{"compound": "anion dissociation (GeClBr3⁻ → GeClBr2 + Br⁻, gas phase)", "method": "ωB97M-V//ωB97X-D3(BJ)", "remark": "not checked against measurements", "dissociation energy at 0 K [eV]": 2.00}
{"compound": "Si(110) surface with all other sites capped by H", "system": "gain peak (mostly the symmetric Si-H stretch of SiH2 bonded to Cl and Si) in the infrared difference spectrum (after less before, reacting groups only, field normal to the surface, 20 cm-1 line width) of the step SiH2Cl2(g) → SiH2Cl* + Cl* (at two bonded surface atoms (bare Si and bare Si)), 1.3 nm² per periodic cell", "method": "r2SCAN+rVV10", "remark": "not checked against measurements; this method's intensities are noisy on Si and Ge, and weak ones by twofold or more; the product may have lower forms", "infrared intensity gained (per cell, as that of one line of the same height) [km/mol]": 2.0}
{"compound": "Sr-doped ferroelectric HfO2 (Pca21, 6.25% cation substitution, 3.12% of O sites vacant for charge compensation) with dopants filling adjacent (001) cation planes one after another", "system": "fully relaxed (zero stress), Hf30Sr2O62 supercell, single ferroelectric domain, Voigt axes 1 ∥ long lattice vector and 3 ∥ P counted from fluorite", "method": "r2SCAN", "remark": "not checked against measurements", "elastic constant C44 [GPa]": 83, "elastic constant C55 [GPa]": 73, "elastic constant C66 [GPa]": 106}
{"compound": "m-ZrO2(-111), initially bare, θ(HBr) = 10.5 nm⁻²", "system": "1.33 nm² slab cell", "method": "r2SCAN+rVV10", "remark": "a rebuilt layer, which a real surface needn't reach; from a provisional projection", "mean ICOHP of the intact back bonds to Zr before the modification (lifted surface O bonded to 2 H of the added atoms) [eV]": -5.24, "mean ICOHP of the intact back bonds to Zr after the modification (lifted surface O bonded to 2 H of the added atoms) [eV]": -3.41}
{"compound": "amorphous InGaZnO4 quenched at 270 K/ps", "system": "Zn atom (bonded to 4 O; 3.28 Å from the defect) at an O vacancy (charge 0; the missing O was bonded to 1 In and 2 Ga; nearest metals Ga at 1.7 Å, In at 2.0 Å, Ga at 2.1 Å, Ga at 3.0 Å and Zn at 3.3 Å)", "method": "r2SCAN", "remark": "not checked against measurements; a learned potential made the glass; with the core hole its sign may differ", "initial-state Zn 1s binding-energy shift (relative to its element's mean in the defect-free film) [eV]": 0.10, "initial-state Zn 1s binding-energy shift (relative to the same atom without the defect) [eV]": -0.14}
{"compound": "wurtzite AlN", "space_group": "P63mc", "system": "Au on Al's site", "method": "HSE06", "highest stable charge [e]": 1, "lowest stable charge [e]": -2}
{"compound": "the gas-phase ion-pair formation e⁻ + SnCl2(OMe2) → SnCl2⁻ + Me2O⁺ + e⁻", "method": "PBE0-D3(BJ)//ωB97X-D3(BJ)", "remark": "not checked against measurements", "thermochemical threshold energy at 0 K [eV]": 8.68}
{"compound": "YSi", "space_group": "Cmcm, orthorhombic", "system": "substitutional N (N_Si) in the off-centre configuration", "method": "r2SCAN", "remark": "not checked against measurements", "formation energy relative to that of N's most stable site (extreme Y-rich limit, where a native defect costs no energy) [eV]": 0.00, "formation energy relative to that of N's most stable site (extreme Si-rich limit, where a native defect costs no energy) [eV]": 2.89, "formation energy relative to that of N's most stable site (chemical potentials midway between their two extremes) [eV]": 1.14}
{"compound": "AgCdSb", "space_group": "F-43m, cubic", "method": "RPBE + Boltzmann transport with electron-phonon scattering", "remark": "the same calculation in r2SCAN missed its lab check on Hall coefficients for a constant mean free path; without dispersion, so weakly bound layers or chains may lie too far apart; may not be converged", "ordinary weak-field Hall coefficient at 295 K (negative if electron-like) [×10⁻¹⁰ m³/C]": 0.203, "phonon-limited Hall mobility at 295 K [cm²/(V s)]": 0.50}
{"compound": "amorphous GaZnO_x (Ga/Zn = 1/1)", "system": "Zn atom (bonded to 4 O; 3.75 Å from the defect) at an O vacancy holding one H (charge +1; as H on metal; the missing O was bonded to 2 Ga and 2 Zn; nearest metals Ga at 1.8 Å, Zn at 2.0 Å, Ga at 2.5 Å, Zn at 2.7 Å and Zn at 2.9 Å)", "method": "r2SCAN", "remark": "such values missed their lab check; a learned potential made the glass", "quadrupole coupling C_Q of ⁶⁷Zn [MHz]": -21.0, "field-gradient asymmetry η": 0.42}
{"compound": "gas-phase dissociative electron attachment e⁻ + GeMe3(Me-amd) → GeMe3⁻ + Me-amd", "system": "Me-amd: N,N'-dimethylacetamidinato", "method": "B2GP-PLYP-D3(BJ)//ωB97X-D3(BJ)", "remark": "not checked against measurements", "thermochemical threshold energy at 0 K [eV]": 2.39}
{"compound": "hydrogenated amorphous silicon carbide (SiC:H) with 42% H (modelled as Si40C44H60)", "system": "reaction Si-H + H2 → Si-H + H2 of one molecule with one Si-H bond, at one 1.5 Å bond picked for a low product, with the attacked Si bonded to 1 H and 3 C, and the leaving H to 1 Si", "method": "transition-state theory on r2SCAN+rVV10", "remark": "not checked against measurements; the glass is a bond-switching model; other bonds change too; no tunnelling or back reaction", "log10 of the prefactor in s⁻¹ (including the zero-point term, 900 °C)": 10.6}
{"compound": "Ge", "space_group": "Fd-3m, cubic", "system": "ordered alloy with silicon at a site fraction x = 1/8 on the germanium sublattice, charge-neutral Ge7Si cell with P-43m symmetry, under [111] uniaxial tensile stress, remaining stresses zero", "method": "r2SCAN", "strain energy (at 15% tensile strain) [meV/atom]": 190.0, "strain energy (at 17.5% tensile strain) [meV/atom]": 242.2, "strain energy (at 20% tensile strain) [meV/atom]": 294.4, "strain energy (at 22.5% tensile strain) [meV/atom]": 344.1}
{"compound": "adsorbate-free monoclinic HfO2(-111)", "system": "one impact of a neutral 5 eV F atom, incident along the normal, aimed at a point 0.1 Å from the highest Hf atom, on a line that passes 1.69 Å from O at the top and 0.10 Å from Hf 0.9 Å below the top, slab at 0 K", "method": "r2SCAN molecular dynamics", "remark": "the total energy wasn't well conserved; one trajectory, not a mean", "greatest recoil energy of any of the slab's O atoms [eV]": 0.69, "greatest recoil energy of any of the slab's Hf atoms [eV]": 1.69}
{"compound": "Ta at the Rh(111)/α-Al2O3(0001) coincidence interface with Al-terminated α-Al2O3", "system": "one solute atom per 0.75 nm², with Al2O3 strained -2.2% and -2.2% to fit a 3:1 surface-cell match at 30° rotation", "method": "r2SCAN", "remark": "not checked against measurements; an idealized interface, with no sites tried inside the Al2O3; the cell's two interfaces act on each other across the thin layer; the host has moments that may be an artifact", "free-surface segregation energy from a substitutional site in bulk Rh (negative if bound) (solute on the Rh fracture surface) [eV]": -0.43}
{"compound": "clean Mo(110) surface", "system": "MoCl5 adsorbed on a full inhibitor layer of trimethylamine (bound by NMe3 → C3H8N* + ½ H2; 3.3 per nm²), less one molecule per cell,, in-plane cell area 1.54 nm²", "method": "transition-state theory on rev-vdW-DF2//r2SCAN+rVV10", "remark": "not checked against measurements; with estimated vibrations", "Arrhenius activation energy of molecular desorption (400 °C) [eV]": 5.15, "log10 of the rate constant of molecular desorption in s⁻¹ (250 °C)": -31.6, "log10 of the rate constant of molecular desorption in s⁻¹ (400 °C)": -20.5, "log10 of the rate constant of molecular desorption in s⁻¹ (550 °C)": -13.5}
{"compound": "aqueous [BiCl(H2O)7]²⁺", "system": "dodecahedral, singlet", "method": "B3LYP-D4/C-PCM with no outer waters", "bond length from Bi to Cl [Å]": 2.633, "shortest bond length from Bi to water [Å]": 2.503, "longest bond length from Bi to water [Å]": 2.683}
{"compound": "amorphous 2:2:1 indium-gallium-zinc oxide", "system": "O atom (bonded to 1 In and 2 Ga at 1.81 to 2.13 Å), non-defective cell, melt-quench realization 6", "method": "r2SCAN with semicore states", "remark": "such values missed their lab check; a learned potential made the glass", "quadrupole coupling C_Q of ¹⁷O [MHz]": 5.42}
{"compound": "aqueous cleavage of the Si-O bond of Si(OH)-O at a corner of the prism Si6O9, on the edge between its two triangles, whose other corners bear H (a cluster model of SiO2) by F⁻", "system": "associative attack at 1 molar etchant, with 3 more water molecules included explicitly", "method": "ωB97M-V/SMD//B3LYP-D4", "remark": "this method missed its lab check", "electronic energy of the reactant complex relative to the separated reactants [kJ/mol]": -59.5, "electronic energy of the first transition state relative to the separated reactants (Si-F forms) [kJ/mol]": -40.3, "electronic energy of the intermediate relative to the separated reactants (adduct) [kJ/mol]": -67.7, "electronic energy of the second transition state relative to the separated reactants (Si-O breaks) [kJ/mol]": -18.7, "electronic energy of the product complex relative to the separated reactants [kJ/mol]": -55.0}
{"compound": "P4mm KNbO3(001) ferroelectric capacitor with IrO2-terminated SrIrO3(001) top and bottom electrodes in short circuit", "system": "KO-terminated film of 17 cation planes, cubic perovskite SrIrO3 electrodes coherently strained to the film, sharp interfaces, monodomain", "method": "TASK on r2SCAN+rVV10 geometries", "remark": "the same calculation in HSE06 missed its lab check; sensitive to spin", "electron barrier (interface that the polarization points away from) [eV]": 1.64, "electron barrier (interface that the polarization points toward) [eV]": 0.63, "hole barrier (interface that the polarization points away from) [eV]": 0.80, "hole barrier (interface that the polarization points toward) [eV]": 1.80}
{"compound": "bare (0001) surface of α-Al2O3", "system": "ordered monolayer of the sulfonic acid C12H26O3S (R-SO3H → RSO3* + H*, R = dodecyl, H* on a surface anion), surface density 3.41 molecules per nm², 2 in each cell", "method": "r2SCAN+rVV10 on rev-vdW-DF2 geometries", "remark": "not checked against measurements", "reaction energy per molecule (from the uncoated surface and the gas, negative if favourable) [eV]": -3.96}
{"compound": "gaseous iPr", "system": "name: isopropyl radical", "method": "ωB97X-D3(BJ)", "Hirshfeld charge on each CH3 group [e]": 0.01, "Hirshfeld charge on the CH group [e]": -0.03, "Hirshfeld spin population on each CH3 group": 0.13, "Hirshfeld spin population on the CH group": 0.73}
{"compound": "Σ9 (114)[1-10] symmetric tilt grain boundary in CsCl-type RhAl", "method": "r2SCAN", "shortest Al-Al distance [Å]": 2.70, "shortest Al-Rh distance [Å]": 2.45, "shortest Rh-Rh distance [Å]": 2.77}
{"compound": "pre-reactive complex of the abstraction In(CH3)3 + H → In(CH2)(CH3)2 + H2 in the gas phase", "system": "multiplicity: doublet", "method": "r2SCAN-D4//ωB97X-D3(BJ)", "remark": "not checked against measurements", "enthalpy at 298 K relative to the separated reactants [kJ/mol]": -68.9}